DFT results

formula & space group & system & functional & remark & result & observed \\
\hline
NaVCl6 & R-3 & - & r2SCAN & - & lowest optical phonon frequency at Γ (imaginary shown as negative) 52.14 cm^-1 & - \\
Cs2NaCdF6 & Fm-3m & +1.2% biaxial strain in the (001) plane & PBEsol & - & lowest optical phonon frequency at Γ (imaginary shown as negative) 64.40 cm^-1 & - \\
ScNbP2 & R3m & - & PBEsol & - & lowest optical phonon frequency at Γ (imaginary shown as negative) 208.0 cm^-1 & - \\
Ba2TiSnS6 & Fm-3m & - & r2SCAN & - & lowest optical phonon frequency at Γ (imaginary shown as negative) -124.8 cm^-1 & - \\
In2Te2BrI & Cm & - & r2SCAN+D3(BJ) & - & lowest optical phonon frequency at Γ (imaginary shown as negative) 21.10 cm^-1 & - \\
CdPb2Se3 & P-3m1 & on the lattice of MgPb2Se3 & PBEsol & - & lowest optical phonon frequency at Γ (imaginary shown as negative) 52.43 cm^-1 & - \\
MgAu2ZnIn & P3m1 & - & r2SCAN & - & lowest optical phonon frequency at Γ (imaginary shown as negative) 58.70 cm^-1 & - \\
ordered Cd0.8Zn0.2Te & R3m & - & r2SCAN & - & lowest optical phonon frequency at Γ (imaginary shown as negative) 21.71 cm^-1; directionally averaged lattice thermal conductivity κ_L at 300 K 4.023 W/(m·K); in-plane (⊥ c) lattice thermal conductivity at 300 K 4.068 W/(m·K); isotropic average of the lattice thermal conductivity tensor at 300 K in the absence of isotopic disorder 4.084 W/(m·K) & - \\
Y2Ru2Ga & Immm & - & PBEsol & - & lowest optical phonon frequency at Γ (imaginary shown as negative) 98.93 cm^-1 & - \\
titanium dioxide(B) & - & +1% uniaxial strain along [010], other dimensions held & r2SCAN & - & lowest optical phonon frequency at Γ (imaginary shown as negative) 115.7 cm^-1; orientationally averaged electronic relative permittivity ε_r,∞ 5.550; static refractive index n(0) averaged over directions 2.356 & unstrained TiO2 (phase not stated): refractive index = 2.584 (single crystal); unstrained TiO2 (rutile, P42/mnm): electronic permittivity = 7.37 (weighted mean over directions) \\
Ir2Cu2Pt & C2/m & - & PET-OMat-S (machine-learned potential) & - & lowest optical phonon frequency at Γ (imaginary shown as negative) 43.98 cm^-1 & - \\
cinnabar-type mercuric oxide & - & +4.5% biaxial strain in the (11-20) plane & BLYP+D3 & - & lowest optical phonon frequency at Γ (imaginary shown as negative) 43.01 cm^-1 & - \\
La2Zn3InAl4 & Amm2 & - & r2SCAN & - & lowest optical phonon frequency at Γ (imaginary shown as negative) 74.70 cm^-1 & - \\
Pb2AlNbO6 & Fm-3m & - & SOGGA & - & lowest optical phonon frequency at Γ (imaginary shown as negative) 32.11 cm^-1; orientationally averaged electronic relative permittivity ε_r,∞ 6.945; static refractive index n(0) averaged over directions 2.635; optical birefringence (extraordinary minus ordinary) 0.000 & - \\
Sc2CdGa3 & P3m1 & - & PBEsol & - & lowest optical phonon frequency at Γ (imaginary shown as negative) 92.50 cm^-1; ρ_ab (phonon-limited, 300 K) 31.02 μΩ-cm; 300 K lattice-scattering resistivity along c 109.7 μΩ-cm; λ_e-ph 0.381; electron mean free path λ (300 K) 5.479 nm & - \\
PbTa2O6 (lead metatantalate) & C2/m & - & HSEsol & - & lowest optical phonon frequency at Γ (imaginary shown as negative) 42.39 cm^-1 & - \\
Ti2Mo2C3 & C2/m & - & PBEsol & - & lowest optical phonon frequency at Γ (imaginary shown as negative) 191.2 cm^-1 & - \\
LiMgLaPd2 & I-4m2 & +1.6% uniaxial strain along [100] & HSE06 & - & lowest optical phonon frequency at Γ (imaginary shown as negative) 78.47 cm^-1 & - \\
RbLiZnS2 & C2/c & +1.5% biaxial strain in the (100) plane & r2SCAN & - & lowest optical phonon frequency at Γ (imaginary shown as negative) 39.84 cm^-1; orientationally averaged electronic relative permittivity ε_r,∞ 4.001; static refractive index n(0) averaged over directions 2.000 & - \\
ZrSn3S8 & R-3m & - & HSE06+D3(BJ) & - & lowest optical phonon frequency at Γ (imaginary shown as negative) 19.23 cm^-1 & - \\
1T-platinum disulfide & - & - & LDA & doubtful: it relaxed to a cell whose proportions differ from the given one's by over 8% & lowest optical phonon frequency at Γ (imaginary shown as negative) 297.3 cm^-1 & - \\
Mg2AlNbO6 & I4/m & - & PBEsol & - & lowest optical phonon frequency at Γ (imaginary shown as negative) -251.3 cm^-1; orientationally averaged electronic relative permittivity ε_r,∞ 4.616; static refractive index n(0) averaged over directions 2.149; optical birefringence (extraordinary minus ordinary) -0.007 & - \\
MgCdBe4Te6 & P3m1 & - & SevenNet-0 (machine-learned potential) & - & lowest optical phonon frequency at Γ (imaginary shown as negative) 20.34 cm^-1 & - \\
Ga3AlN2Sb2 & Cmm2 & - & PBEsol & - & lowest optical phonon frequency at Γ (imaginary shown as negative) -251.8 cm^-1 & - \\